| Formula | Space group | Case | Functional | Remark | Result |
|---|---|---|---|---|---|
| TaMoS₂Se₂ | P3m1 | - | rev-vdW-DF2 | - | electronic density of states near the Fermi level (within about 0.4 eV) 0.355 states/eV per atom |
| Na2ZnTaO4 | P-6m2 | - | DFT-LDA | doubtful | electronic density of states near the Fermi level (within about 0.4 eV) 0.113 states/eV per atom |
| Ru₄GeB | P4mm | - | revTPSS | - | electronic density of states near the Fermi level (within about 0.4 eV) 0.811 states/eV per atom |
| Ga₂Al₂N₃P | P3m1 | S at the P position (S_P), 1 of 4 replaced | DFT (PBEsol) | - | electronic density of states near the Fermi level (within about 0.4 eV) 0.086 states/eV per atom |
| TaW₂MoN₄ | P3̄m1 | - | DFT (PBEsol) | - | electronic density of states near the Fermi level (within about 0.4 eV) 0.413 states/eV per atom |
| ZrTi2 | P6/mmm | neutral Ti vacancy, 36-atom cell | DFT (PBEsol) | - | electronic density of states near the Fermi level (within about 0.4 eV) 1.189 states/eV per atom |
| HfTaSSe₃ | Cm | - | rev-vdW-DF2 | - | electronic density of states near the Fermi level (within about 0.4 eV) 0.350 states/eV per atom |
| ordered Hf₀.₃₇₅Zr₀.₁₂₅Ti₀.₅Si | Pm | neutral Ti vacancy (V_Ti) (site 1 of 4), 32-atom host supercell | DFT-LDA | - | electronic density of states near the Fermi level (within about 0.4 eV) 0.441 states/eV per atom |
| ZrSeTe | P3m1 | neutral Se vacancy (V_Se), 27-atom host supercell | r²SCAN+D3(BJ) | - | electronic density of states near the Fermi level (within about 0.4 eV) 0.327 states/eV per atom |
| Si₅C₃Ge₂ | R3m | B at the C position (B_C) (site 3 of 3), 8.33% B-doped | DFT (PBEsol) | - | electronic density of states near the Fermi level (within about 0.4 eV) 0.198 states/eV per atom |
| ordered Hf₀.₂₅Ti₀.₇₅N | Cmmm | O at the N position (O_N) (next to 1 Hf and 5 Ti), 6.25% O-doped | MS2 | - | electronic density of states near the Fermi level (within about 0.4 eV) 0.400 states/eV per atom |
| ordered Sn₀.₅Si₁.₅GeC | P3m1 | - | GFN1-xTB (tight binding) | - | electronic density of states near the Fermi level (within about 0.4 eV) 0.130 states/eV per atom |
| Nb₂CN | Pmm2 | neutral N vacancy (V_N), 32-atom host supercell | AM05 | - | electronic density of states near the Fermi level (within about 0.4 eV) 0.495 states/eV per atom |
| ordered Si₁.₅Ge₀.₅C | Pmm2 | neutral C vacancy (V_C) (site 1 of 3), 24-atom host supercell | DFT (PBEsol) | - | electronic density of states near the Fermi level (within about 0.4 eV) 0.180 states/eV per atom |
| RuNiSi₄ | P4/mmm | Au at the Ru position (Au_Ru), 1 of 4 replaced | revTPSS | - | electronic density of states near the Fermi level (within about 0.4 eV) 0.258 states/eV per atom |
| CoNiSi₄ | R3̄m | Pt at the Co position (Pt_Co), 1 of 4 replaced | DFT (PBEsol) | - | electronic density of states near the Fermi level (within about 0.4 eV) 0.208 states/eV per atom |
| ordered NbAs₀.₂₅P₀.₇₅ | Pmm2 | Zr at the Nb position (Zr_Nb) (site 3 of 4), 25% Zr-doped, -2% (001) epitaxial strain ({001} in tetragonal indexing) | WC | - | electronic density of states near the Fermi level (within about 0.4 eV) 0.521 states/eV per atom |
| B2 AlRh | Pm3̄m | Mo at the Al position (Mo_Al), 12.5% Mo-doped | DFT (PBE) | - | electronic density of states near the Fermi level (within about 0.4 eV) 0.619 states/eV per atom; degree of spin polarisation around E_F 28.54 %; net spin magnetization integrated over the cell 2.332 μB; highest spin moment of any atom 1.092 μB |
| ordered HfTa₀.₅Nb₀.₅N₂ | P6̄m2 | - | DFT (PBEsol) | - | electronic density of states near the Fermi level (within about 0.4 eV) 0.342 states/eV per atom |
| TiPtS₃Te | - | two-dimensional structure | WC | doubtful | electronic density of states near the Fermi level (within about 0.4 eV) 0.260 states/eV per atom |
| CaCu₅ | P6/mmm | - | r2SCAN meta-GGA | - | electronic density of states near the Fermi level (within about 0.4 eV) 0.379 states/eV per atom |
| NbC | F-43m | - | DFT-LDA | - | electronic density of states near the Fermi level (within about 0.4 eV) 0.518 states/eV per atom |
| A15 Ti₃Ir | - | - | LAK | - | electronic density of states near the Fermi level (within about 0.4 eV) 1.111 states/eV per atom |
| TiMoN₂ | P6̄m2 | Bi at the Ti position (Bi_Ti), 1 of 9 replaced | DFT (PBE) | - | electronic density of states near the Fermi level (within about 0.4 eV) 0.425 states/eV per atom |
| Cr₆Cu₂CN | Fm3̄m | - | DFT (PBE) | doubtful: the average over energy may be far from the value at the Fermi level itself, and can even change the other way | electronic density of states near the Fermi level (within about 0.4 eV) 1.288 states/eV per atom |
| Mo4STe7 | Pm | - | optB86b-vdW | - | electronic density of states near the Fermi level (within about 0.4 eV) 0.360 states/eV per atom |
| ordered CdS₀.₅Se₀.₅ | R3̄m | neutral S on the Se site (S_Se), 28-atom host supercell | WC | - | electronic density of states near the Fermi level (within about 0.4 eV) 0.116 states/eV per atom |
| B1 VC | - | Ti at the vanadium position (Ti_V), 1 of 16 replaced | DFT-LDA | - | electronic density of states near the Fermi level (within about 0.4 eV) 0.558 states/eV per atom |
| HfTeS2 | P21/m | neutral Te vacancy, 32-atom cell | DFT (PBE) | - | electronic density of states near the Fermi level (within about 0.4 eV) 0.055 states/eV per atom |
| Ni₄MnCu₃ | I4/mmm | Pd at the Cu position (Pd_Cu) (next to 4 Cu and 8 Ni), 8.33% Pd-doped | DFT (PBE) | doubtful | electronic density of states near the Fermi level (within about 0.4 eV) 0.912 states/eV per atom; degree of spin polarisation around E_F -22.28 % |
| Nb₅Te₄ | I4/m | neutral Te vacancy (V_Te), 27-atom host supercell | DFT (PBE) | - | electronic density of states near the Fermi level (within about 0.4 eV) 0.669 states/eV per atom |
| Hf₈C₅ | R3̄m | Ta at the Hf position (Ta_Hf) (3-fold site), 3.12% Ta-doped | DFT (PBE) | doubtful: the average over energy may be far from the value at the Fermi level itself, and can even change the other way | electronic density of states near the Fermi level (within about 0.4 eV) 0.373 states/eV per atom |